Interstitial argon in β-Rh$_{2}$As was studied in r²SCAN, where its volume that one added Ar atom takes up equals 49.5 Å³ and its change of the cell's net moment with one Ar atom added equals 0.00 μB.